Simulation summary

IrO6Sc3 (R-3), p-type transport / r2SCAN + SOC (remark: The holes are so heavy that they may hop rather than move in bands, which the calculation assumes) / thermopower at 900 K for a doping level of 1e+18 cm⁻³ 834 μV K⁻¹ / thermopower at 900 K for a doping level of 1e+19 cm⁻³ 636 μV K⁻¹ / thermopower at 900 K for a doping level of 1e+20 cm⁻³ 437 μV K⁻¹ / thermopower at 900 K for a doping level of 1e+21 cm⁻³ 235 μV K⁻¹
NiO9S3 (Cc) / r2SCAN+U and HSE06 / highest transverse thin-film piezoelectric coefficient e31,f 0.20 C/m2 / maximum energy harvesting figure of merit 0.9 GPa
Co4NiS8V (R3m) / r2SCAN+U and HSE06 / maximum squared thickness-shear coupling factor 2.7 % / highest transverse thin-film piezoelectric coefficient e31,f 0.49 C/m2 / maximum energy harvesting figure of merit 1.8 GPa
Bi2LaLi3 (P-3m1), calculated at 300 K / r²SCAN / size of cubic forces relative to harmonic forces in per cent for classical thermal motion 20 / 100 × τ_4ph⁻¹/τ_total⁻¹ for heat-carrying modes 27 / percentage contribution of tunneling to thermal conductivity 2
Sc2SnTe4 (C2/m), p-type transport / r2SCAN + SOC (remark: The undoped crystal's own electrons and holes change the coefficient by 10 μV/K or more up to 10¹⁹ per cm³ at 300 K, up to 10²⁰ at 600 K and up to 10²⁰ at 900 K, and the second set's often at heavier doping and lower temperature too. Those values, of which some even have their sign reversed, hang on the gap, and on giving electrons and holes the same relaxation time. r2SCAN usually makes a gap too narrow. HSE06 gives these bands a gap of 0.27 eV) / thermopower at 900 K for a doping level of 1e+18 cm⁻³ -44 μV K⁻¹ / thermopower at 900 K for a doping level of 1e+19 cm⁻³ -31 μV K⁻¹ / thermopower at 900 K for a doping level of 1e+20 cm⁻³ 74 μV K⁻¹ / thermopower at 900 K for a doping level of 1e+21 cm⁻³ 63 μV K⁻¹
CuNd2RbS4 (Cmcm) / r²SCAN / mean on-site interatomic force constant (IFC) for Rb 35 N/m / mean on-site interatomic force constant (IFC) for Nd 127 N/m / mean on-site interatomic force constant (IFC) for Cu 50 N/m / mean on-site interatomic force constant (IFC) for S 102 N/m
BeCdGe2As4 (I-4) / r²SCAN / mean on-site interatomic force constant (IFC) for Be 100 N/m / mean on-site interatomic force constant (IFC) for Cd 115 N/m / mean on-site interatomic force constant (IFC) for Ge 182 N/m / mean on-site interatomic force constant (IFC) for As 166 N/m
CsF4Ti (P4/nmm) / r2SCAN+U and HSE06 / high-frequency relative permittivity 2.29 / ionic dielectric constant 5.75 / optical refractive index 1.51 / optical anisotropy Δn 0.024 / R (below Eg) 0.042 / electronic dipole polarizability 7.43 Å³ per formula unit